formula & symmetry & system & theory & remark & result \\
\hline
InGaAlN3 & Imm2 & - & DFT (PBEsol) & - & aggregate compressional wave velocity V_P 7.081 km/s; transverse acoustic velocity v_T in polycrystalline form 3.864 km/s; θ_D from elastic constants 555.9 K \\
Zr2CN & P4/mmm & ε_[001] = +3%, uniaxial & MACE-MPA-0 (machine-learned potential) & - & E_strain 15.26 meV per atom; uniaxial stress σ (positive in tension) 12.36 GPa \\
SrH2 (strontium hydride) & Pnma & same cell size and shape as CaH2 & PBE0@PBE & - & computed band gap 4.62 eV \\
B3PAsSb & Cm & - & DFT (PBEsol) & doubtful & static dielectric constant κ 10.9 \\